First-principles data

formula  space group  method  remark  mixing enthalpy with respect to Immm Ra2SrS3 and Immm Ra2SrSe3 [meV per atom]
Ra4Sr2Se5S  C2/m  HSE12  doubtful: it includes the strain energy of another functional's geometry  3.510